Q: What does MACE-MPA-0+D3(BJ) (machine-learned potential) give for a CdO₄Se(100) slab (Pmn2₁) (6.6 Å thick)?
A: The surface energy is 0.5 J/m2.